At the RPBE on r²SCAN geometries level, an interstitial Nb atom in iridium monosilicide in Pnma (remark: not checked against measurements; it pushes an atom of Ir off its site) shows a Nb defect formation energy (reference: elemental bulk Nb) of 1.95 eV.

At the RPBE on r²SCAN geometries level, interstitial Cu in Mo3Si in Pm-3n (remark: not checked against measurements) shows a Cu defect formation energy (reference: elemental bulk Cu) of 5.77 eV.

At the RPBE on r²SCAN geometries level, an interstitial Ta atom in Ti2CN in I41/amd (chemically ordered alloy) (remark: not checked against measurements; it pushes an atom of Ti off its site) shows a Ta defect formation energy (reference: elemental bulk Ta) of 8.50 eV.

At the RPBE on r²SCAN geometries level, a Re-for-Nb substitution in niobium mononitride in P-6m2 (remark: not checked against measurements) shows a defect formation energy of dissolved Re, chemical potentials fixed by bulk Re and bulk Nb of 2.69 eV.